{"formula": "W2MoSi6(001) surface", "sg": "Fmmm, #69", "case": "6.8 Å thick", "xc": "revPBE", "WF [eV]": 4.38}
{"formula": "LaVN2F2", "sg": "Imma, #74", "xc": "DFT (PBEsol)", "remark": "doubtful", "hole effective mass (harmonic mean over directions) [mₑ]": 1.319}
{"formula": "BiInSb2Te6", "sg": "Cm, #8", "case": "freestanding sheet, 2 monolayers", "xc": "PBE+D3(BJ)", "nearest-neighbor distance averaged over all atoms [Å]": 2.997, "height difference Δz between the highest and lowest atoms [Å]": 17.44, "mean layer spacing [Å]": 10.02}
{"formula": "LuIn3(111) surface", "sg": "Pm-3m, #221", "case": "5.2 Å thick", "xc": "SCAN", "remark": "doubtful", "density of states within about 0.2 eV of the Fermi energy [states/eV per atom]": 0.741}